{"formula": "one Pb atom on free-standing monolayer GaSe with one Se vacancy in the upper face", "case": "where it lands from above", "xc": "r²SCAN+rVV10", "q_Bader(Pb) [e]": 0.21, "Hirshfeld-partitioned spin magnetization on Pb [μ_B]": 0.71, "net spin moment [μ_B]": 2, "shortest Pb–Ga interatomic distance [Å]": 2.89}